barium magnesium oxide (BaMgO2) [No. 129], external pressure of 16 GPa
functional: DFT-HSE06
cell parameter a: 3.788 Å
unit cell dimension c: 7.399 Å
ρ: 6.057 g/cm^3
mean nearest-neighbour (NN) spacing: 2.094 Å
shortest center-to-vertex distance in the Mg coordination polyhedron: 1.952 Å
longest Mg–neighbour distance in the first coordination sphere: 1.986 Å

Au3Sn6BiSb2 [C2/m], +0.75% uniaxial strain along [001]
functional: DFT-PBEsol
remark: without LO-TO splitting
highest-frequency Γ mode without LO–TO splitting: 130 cm⁻¹

TiSiC2 [No. 115], under uniaxial strain of +2.4% in the [100] direction
functional: SCAN
strain energy per atom: 6.028 meV/atom
uniaxial stress (tension positive): 6.970 GPa

intermetallic ZnAl3 [No. 187]
functional: HISS
calculated band gap: 0.0 eV

AuCN [No. 183]
functional: GW (G₀W₀@r²SCAN)
calculated minimum direct band gap: 2.297 eV

ZnHgTi2O6 [R3]
functional: MACE-MPA-0 (machine-learned potential)
shear modulus (VRH average): 27.68 GPa
Young's modulus (Voigt–Reuss–Hill average): 78.13 GPa
highest Gamma-point phonon wavenumber of the calculated cell: 660.5 cm⁻¹
VRH Poisson's ratio: 0.412
polycrystalline longitudinal elastic wave velocity vl: 5.312 km s⁻¹
S-wave velocity of the polycrystalline material: 2.059 km s⁻¹

Sr2NI [No. 194], external pressure of 0.5 GPa
functional: DFT-HSE06
calculated band gap: 2.8 eV

HfTeH2 [No. 160]
functional: PET-MAD-S 1.6 (machine-learned potential)
remark: without LO-TO splitting
highest-frequency Γ mode without LO–TO splitting: 1259 cm⁻¹

calcium iridium rhodium nitride (Ca2IrRhN2) [No. 47]
functional: PET-OMat-S (machine-learned potential)
bulk modulus B0: 100 GPa

RbCu4S3 [P4/mmm]
functional: DFT-PBEsol
bulk modulus B0: 52 GPa

Ca2MgPAs [Cmc21], +0.8% biaxial strain in the (010) plane
functional: PET-OMat-S (machine-learned potential)
volume per atom: 25 Å³ per atom

palladium tin selenide (PdSnSe4) [No. 12]
functional: rev-vdW-DF2
volume per atom: 24 Å³ per atom

AlSbO4 [P21]
functional: MACE-MPA-0 (machine-learned potential)
remark: without LO-TO splitting
highest-frequency Γ mode without LO–TO splitting: 972 cm⁻¹

ordered Ba0.2Sr0.8Te [No. 12]
functional: MACE-MPA-0 (machine-learned potential)
shear modulus (VRH average): 21.32 GPa
Young's modulus (Voigt–Reuss–Hill average): 52.76 GPa
highest Gamma-point phonon wavenumber of the calculated cell: 126.6 cm⁻¹
VRH Poisson's ratio: 0.237
polycrystalline longitudinal elastic wave velocity vl: 3.599 km s⁻¹
S-wave velocity of the polycrystalline material: 2.112 km s⁻¹

Sr2Sc3InO8 [Cm], +2.25% biaxial strain in the (100) plane, other dimensions held
functional: DFT-r2SCAN
lowest ω_opt(Γ) (< 0 if imaginary): 72.81 cm⁻¹

Ga2BAs3 [No. 119], biaxially strained by -1.5% in the (001) plane
functional: MS-PBEl
volume per atom: 19 Å³ per atom